DFT results

Calculations on K4Pd2H6BrCl (Imm2, No. 44) with r2SCAN meta-GGA yield an excess enthalpy over a mechanical mixture of Amm2 K2PdH3Cl and Amm2 K2PdH3Br of 0.708 meV atom⁻¹.